First-principles data

Q: What does DFT (r2SCAN) give for Mg3N2 (space group R-3c) (at 300 K)?
A: The lattice thermal conductivity along the a axis is 16 W/mK, the phonon thermal conductivity along b is 16 W/mK and the LTC along the c-axis is 17 W/mK.